According to DD-RSH-CAM, Sc replacing Hf (Sc_Hf) in HfO2 (hafnia) in P42/nmc has a displacement of the Sc atom from the lattice site (charge +1) of 0.17 Å.